Computed values

At the r²SCAN+rVV10 level, the (0001) BiInSe2 surface (R-3m) shows a VBM depth below vacuum of 4.5 eV.

According to r²SCAN+rVV10, the (0001) Bi2HgSe4 surface (R-3m) has a VBM depth below vacuum of 5.9 eV.

At the r²SCAN+rVV10 level, the (10-14) PbSnTe2 surface (R-3m) shows a VBM depth below vacuum of 4.4 eV.

At the r2SCAN meta-GGA level, the (10-10) AgAlO2 surface (P63/mmc) shows a VBM depth below vacuum of 5.4 eV.

According to r2SCAN meta-GGA, the (111) Nd2AlMoO6 surface (P21/c) (remark: 4f levels left out) has a VBM depth below vacuum of 3.9 eV.

At the r²SCAN+U level, the (10-14) CaNiO2 surface (R-3m) shows a VBM depth below vacuum of 4.3 eV.

At the r2SCAN meta-GGA level, the (001) surface of FeF3 (Pmma) shows a VBM depth below vacuum of 8.9 eV.

At the r²SCAN+rVV10 level, the (001) C5H4 surface (P21/m) shows a VBM depth below vacuum of 4.6 eV.